| Crystal | Symmetry | Case | Functional | Result |
|---|---|---|---|---|
| CoAuSn6 | R-3 | - | LDA | density of states within about 0.4 eV of the Fermi level 0.546 states/eV per atom |
| CoPtCuAl5 | P4mm | (110) surface, 8.0 Å film | HSE06 | calculated band gap 0.0 eV |